Crystal & Case & Theory & Result \\
\hline
Cu substituting for one Co atom at a depth of 2.1 Å in Al/Co-terminated CoAl(110) & - & rev-vdW-DF2 & Cu z-coordinate relative to the top atoms of the clean slab (positive towards vacuum) -2.06 angstrom; distance of Cu from the ideal lattice position 0.08 angstrom; shortest d(Cu–Al) 2.50 angstrom; shortest d(Cu–Co) 2.72 angstrom; Bader effective charge of Cu -1.01 e; maximum host-atom displacement 0.15 angstrom \\
Cu in place of one Si atom 2.7 Å below the Si-terminated hexagonal MoSi2(10-11) surface & - & rev-vdW-DF2 & Cu z-coordinate relative to the top atoms of the clean slab (positive towards vacuum) -2.80 angstrom; distance of Cu from the ideal lattice position 0.09 angstrom; shortest d(Cu–Si) 2.46 angstrom; shortest d(Cu–Mo) 2.61 angstrom; Bader effective charge of Cu -0.24 e; maximum host-atom displacement 0.18 angstrom \\
substitutional Cu at a site 1.9 Å below the Pd(100) surface & - & rev-vdW-DF2 & Cu z-coordinate relative to the top atoms of the clean slab (positive towards vacuum) -1.94 angstrom; distance of Cu from the ideal lattice position 0.01 angstrom; shortest d(Cu–Pd) 2.71 angstrom; Bader effective charge of Cu 0.30 e; maximum host-atom displacement 0.05 angstrom \\
substitutional Cu at a top-layer Si site of the Si-terminated PtSi(011) surface & lattice parameters b < a < c & rev-vdW-DF2 & Cu z-coordinate relative to the top atoms of the clean slab (positive towards vacuum) -0.15 angstrom; distance of Cu from the ideal lattice position 0.16 angstrom; shortest d(Cu–Si) 2.45 angstrom; shortest d(Cu–Pt) 2.55 angstrom; Bader effective charge of Cu 0.19 e; maximum host-atom displacement 0.18 angstrom \\
Cu in place of one Mo atom in the top plane of the Mo(111) surface & - & rev-vdW-DF2 & Cu z-coordinate relative to the top atoms of the clean slab (positive towards vacuum) 0.03 angstrom; distance of Cu from the ideal lattice position 0.03 angstrom; shortest d(Cu–Mo) 2.48 angstrom; Bader effective charge of Cu -0.33 e; maximum host-atom displacement 0.07 angstrom \\